{"compound": "Na4AgAlSn2", "space_group": "C2/m", "system": "-1% uniaxial strain along [001]", "method": "DFT (PBEsol)", "total energy per atom referenced to zero strain [meV atom⁻¹]": 0.459, "longitudinal stress in uniaxial tension (+) or compression (−) [GPa]": -0.461}
{"compound": "monoclinic Ag1 Au3 Pd4", "space_group": "#12", "system": "(100) biaxial strain, ε = -1.5%", "method": "DFT (PBE)", "remark": "doubtful", "total energy per atom referenced to zero strain [meV atom⁻¹]": 4.145}
{"compound": "monoclinic C5 Ge3 Si4 Sn4", "space_group": "#6", "system": "(100) biaxial strain, ε = -1.5%", "method": "DFT (r2SCAN)", "remark": "doubtful", "total energy per atom referenced to zero strain [meV atom⁻¹]": 5.746}
{"compound": "cubic Sc1 Si4 Sn3", "space_group": "#221", "system": "(001) biaxial strain, ε = -0.75%", "method": "PET-OMat-S (machine-learned potential)", "total energy per atom referenced to zero strain [meV atom⁻¹]": 1.418, "average of the two in-plane principal stresses (tension taken as positive) [GPa]": -1.464}
{"compound": "tetragonal Hf3 O8 Zr1", "space_group": "#111", "system": "(001) biaxial strain, ε = +2.4%", "method": "DFT (PBE)", "total energy per atom referenced to zero strain [meV atom⁻¹]": 21.27, "average of the two in-plane principal stresses (tension taken as positive) [GPa]": 12.30}
{"compound": "Eu2SeTe", "space_group": "R-3m", "system": "+1.6% biaxial strain in the (0001) plane, other dimensions held", "method": "SevenNet-l3i5 (machine-learned potential)", "total energy per atom referenced to zero strain [meV atom⁻¹]": 3.433, "average of the two in-plane principal stresses (tension taken as positive) [GPa]": 1.032}
{"compound": "trigonal Cd3 S2 Te1", "space_group": "#156", "system": "(0001) biaxial strain, ε = -3%", "method": "DFT (LDA)", "total energy per atom referenced to zero strain [meV atom⁻¹]": 15.18, "average of the two in-plane principal stresses (tension taken as positive) [GPa]": -2.942}
{"compound": "monoclinic Al2 Cd1 Hg1 In2 O8", "space_group": "#6", "system": "-2.4% biaxial strain parallel to (001), zero out-of-plane strain", "method": "AM05", "total energy per atom referenced to zero strain [meV atom⁻¹]": 15.28, "average of the two in-plane principal stresses (tension taken as positive) [GPa]": -8.568}
{"compound": "hexagonal C1 Hf1 N1 Zr1", "space_group": "#187", "system": "(0001) biaxial strain, ε = -1%", "method": "MACE-MPA-0 (machine-learned potential)", "total energy per atom referenced to zero strain [meV atom⁻¹]": 4.452, "average of the two in-plane principal stresses (tension taken as positive) [GPa]": -5.756}
{"compound": "HfTiN2", "space_group": "P-6m2", "system": "-3% biaxial strain in the (10-10) plane, other dimensions held", "method": "DFT (PBEsol)", "remark": "doubtful", "total energy per atom referenced to zero strain [meV atom⁻¹]": 44.52}
{"compound": "trigonal C2 Hf1 Si1", "space_group": "#156", "system": "(0001) biaxial strain, ε = -1.5%", "method": "PET-MAD-S 1.6 (machine-learned potential)", "total energy per atom referenced to zero strain [meV atom⁻¹]": 6.744, "average of the two in-plane principal stresses (tension taken as positive) [GPa]": -5.767}
{"compound": "zinc-blende ZnS", "system": "-3.6% biaxial strain parallel to (001), zero out-of-plane strain", "method": "DFT (PBEsol)", "total energy per atom referenced to zero strain [meV atom⁻¹]": 30.38, "average of the two in-plane principal stresses (tension taken as positive) [GPa]": -7.297}
{"compound": "orthorhombic Ge1 Pd2 Si1", "space_group": "#26", "system": "+1% [001] uniaxial strain", "method": "MACE-MPA-0 (machine-learned potential)", "total energy per atom referenced to zero strain [meV atom⁻¹]": 0.651, "longitudinal stress in uniaxial tension (+) or compression (−) [GPa]": 1.331}
{"compound": "rhombohedral Co2 Ni2 Pd1", "space_group": "#166", "system": "(0001) biaxial strain, ε = -1%", "method": "SevenNet-l3i5 (machine-learned potential)", "total energy per atom referenced to zero strain [meV atom⁻¹]": 3.062, "average of the two in-plane principal stresses (tension taken as positive) [GPa]": -4.272}
{"compound": "orthorhombic Fe1 H1 O2", "space_group": "#31", "system": "+6.75% [100]/[001] shear strain", "method": "MACE-MPA-0 (machine-learned potential)", "total energy per atom referenced to zero strain [meV atom⁻¹]": 6.808, "shear stress component [GPa]": 3.704}
{"compound": "tetragonal Nb1 O8 Si2 Y1", "space_group": "#82", "system": "(100) biaxial strain, ε = +1.5%", "method": "SevenNet-0+D3(BJ) (machine-learned potential)", "total energy per atom referenced to zero strain [meV atom⁻¹]": 3.965, "average of the two in-plane principal stresses (tension taken as positive) [GPa]": 4.065}
{"compound": "antiperovskite Ca₃SnO", "system": "+4.5% [001]/[110] shear strain", "method": "SevenNet-l3i5 (machine-learned potential)", "total energy per atom referenced to zero strain [meV atom⁻¹]": 5.141, "shear stress component [GPa]": 1.610}
{"compound": "monoclinic Al1 Ga5 N4 P2", "space_group": "#8", "system": "(001) biaxial strain, ε = +2%", "method": "DFT (PBE)", "total energy per atom referenced to zero strain [meV atom⁻¹]": 7.867, "average of the two in-plane principal stresses (tension taken as positive) [GPa]": 4.380}
{"compound": "orthorhombic Ag₃Sn", "system": "(001) biaxial strain, ε = -0.75%", "method": "PET-OMAD-S (machine-learned potential)", "total energy per atom referenced to zero strain [meV atom⁻¹]": 0.701, "average of the two in-plane principal stresses (tension taken as positive) [GPa]": -0.836}
{"compound": "monoclinic Mo2 Nb1 Ti1", "space_group": "#12", "system": "+3% [001]/[010] shear strain", "method": "PET-OMat-S (machine-learned potential)", "total energy per atom referenced to zero strain [meV atom⁻¹]": 2.499, "shear stress component [GPa]": 1.637}
{"compound": "wurtzite MgTe", "space_group": "P63mc", "system": "-4.5% biaxial strain in the (0001) plane", "method": "MACE-MPA-0+D3(BJ) (machine-learned potential)", "total energy per atom referenced to zero strain [meV atom⁻¹]": 33.48, "average of the two in-plane principal stresses (tension taken as positive) [GPa]": -3.751}
{"compound": "Hf2SSe3", "space_group": "P3m1", "system": "-1.5% biaxial strain in the (0001) plane", "method": "optB88-vdW", "total energy per atom referenced to zero strain [meV atom⁻¹]": 5.229, "average of the two in-plane principal stresses (tension taken as positive) [GPa]": -2.309}
{"compound": "cubic C1 Si7", "space_group": "#215", "system": "+1% [001] uniaxial strain", "method": "Tersoff (force field)", "total energy per atom referenced to zero strain [meV atom⁻¹]": 0.641, "longitudinal stress in uniaxial tension (+) or compression (−) [GPa]": 1.227}
{"compound": "rhombohedral arsenic triiodide", "space_group": "#148", "system": "+2% axial strain along [11̄00] at fixed cross-section", "method": "r2SCAN+D3(BJ)", "total energy per atom referenced to zero strain [meV atom⁻¹]": 0.982, "longitudinal stress in uniaxial tension (+) or compression (−) [GPa]": 0.407}
{"compound": "Zr3Se2S4", "space_group": "P-1", "system": "+1% biaxial strain in the (001) plane, other dimensions held", "method": "CHGNet 0.3.0+D3(BJ) (machine-learned potential)", "total energy per atom referenced to zero strain [meV atom⁻¹]": 1.381, "average of the two in-plane principal stresses (tension taken as positive) [GPa]": 0.986}
{"compound": "WN", "space_group": "I4/mmm", "system": "+2.4% biaxial strain in the (001) plane", "method": "PET-OMAD-S (machine-learned potential)", "total energy per atom referenced to zero strain [meV atom⁻¹]": 26.80, "average of the two in-plane principal stresses (tension taken as positive) [GPa]": 14.35}
{"compound": "monoclinic Pt1 S4 Zr1", "space_group": "#12", "system": "+1.6% [001] uniaxial strain", "method": "PET-OMAD-S+D3(BJ) (machine-learned potential)", "total energy per atom referenced to zero strain [meV atom⁻¹]": 1.298, "longitudinal stress in uniaxial tension (+) or compression (−) [GPa]": 1.357}
{"compound": "SnSSe", "system": "sheet, +1.2% biaxial strain in its plane", "method": "PET-MAD-S 1.6+D3(BJ) (machine-learned potential)", "total energy per atom referenced to zero strain [meV atom⁻¹]": 3.285, "average in-plane stress σ2D (+ tensile, − compressive) [N/m]": 1.059}
{"compound": "Si2GeSn", "space_group": "P3m1", "system": "-1.5% biaxial strain in the (0001) plane", "method": "DFT (r2SCAN)", "total energy per atom referenced to zero strain [meV atom⁻¹]": 6.123, "average of the two in-plane principal stresses (tension taken as positive) [GPa]": -2.690}
{"compound": "chalcopyrite magnesium silicon nitride", "space_group": "#122", "system": "-3.6% biaxial strain parallel to (001), zero out-of-plane strain", "method": "DFT (LDA)", "total energy per atom referenced to zero strain [meV atom⁻¹]": 38.99, "average of the two in-plane principal stresses (tension taken as positive) [GPa]": -17.90}
{"compound": "CoB", "space_group": "Pnma", "system": "-3.6% uniaxial strain along [100]", "method": "DFT (PBEsol)", "total energy per atom referenced to zero strain [meV atom⁻¹]": 10.45, "longitudinal stress in uniaxial tension (+) or compression (−) [GPa]": -12.27}
{"compound": "orthorhombic C7 Nb1 Ta6", "space_group": "#71", "system": "(001) biaxial strain, ε = +0.5%", "method": "MACE-MPA-0 (machine-learned potential)", "total energy per atom referenced to zero strain [meV atom⁻¹]": 1.213, "average of the two in-plane principal stresses (tension taken as positive) [GPa]": 3.431}